gaseous ReMe⁺ (cation of: methylrhenium) was studied in ωB97M-V//ωB97X-D3(BJ), where its multiplicity of the electronic ground state equals 6.
gaseous SiCl(OEt) (name: chloro(ethoxo)silicon) was studied in ωB97M-V//ωB97X-D3(BJ), where its multiplicity of the electronic ground state equals 1.
Within ωB97M-V//ωB97X-D3(BJ), gaseous IrF2 (name: iridium difluoride) is found to have a multiplicity of the electronic ground state of 4.
Within ωB97M-V//ωB97X-D3(BJ), gaseous RuBr4 (name: ruthenium tetrabromide) is found to have a multiplicity of the electronic ground state of 1.
gaseous ReCp(CO)2(PH3) was studied in ωB97M-V//PBE0-D3(BJ), where its ground-state spin multiplicity (2S+1) equals 1.
Within ωB97M-V//ωB97X-D3(BJ), gaseous IrOBr (name: bromooxoiridium) is found to have a multiplicity of the electronic ground state of 1.
gaseous Ti(NEtMe)2 (name: bis(ethylmethylamido)titanium) was studied in ωB97M-V//ωB97X-D3(BJ), where its multiplicity of the electronic ground state equals 3.
gaseous MnCl(CO)⁺ (cation of: carbonylchloromanganese) was studied in ωB97M-V//ωB97X-D3(BJ), where its multiplicity of the electronic ground state equals 6.
gaseous HfCp(NMe2) (name: (cyclopentadienyl)(dimethylamido)hafnium) was studied in ωB97M-V//ωB97X-D3(BJ) (remark: spin-contaminated), where its multiplicity of the electronic ground state equals 1.
gaseous PdCp(NH2)⁻ (rearranged, anion of: amido(cyclopentadienyl)palladium) was studied in ωB97M-V//ωB97X-D3(BJ), where its multiplicity of the electronic ground state equals 2.
Within ωB97M-V//ωB97X-D3(BJ), gaseous SnBrI2⁺ (cation of: bromodiiodotin) is found to have a multiplicity of the electronic ground state of 1.
gaseous TaF2 was studied in ωB97M-V//PBE0-D3(BJ) (remark: a ground state's spin is unsure), where its ground-state spin multiplicity (2S+1) equals 4.
Within ωB97M-V//ωB97X-D3(BJ), gaseous Au(CO)⁻ (anion of: carbonylgold) is found to have a multiplicity of the electronic ground state of 1.
gaseous TiHF2⁻ (anion of: difluorohydridotitanium) was studied in ωB97M-V//ωB97X-D3(BJ), where its multiplicity of the electronic ground state equals 3.
Within ωB97M-V//ωB97X-D3(BJ), gaseous Ru(cod)(CO) (name: carbonyl(1,5-cyclooctadiene)ruthenium) is found to have a multiplicity of the electronic ground state of 1.
gaseous RhCl2 was studied in ωB97M-V//PBE0-D3(BJ), where its ground-state spin multiplicity (2S+1) equals 4.